First-principles data

According to r2SCAN, Ag1 Bi1 Cr4 O14 (No. 79) has a D_calc of 4.24 g/cc, a formation energy ΔE_cp relative to the most competing phases of -1 meV/atom and an atomisation energy per atom of 4.54 eV atom⁻¹.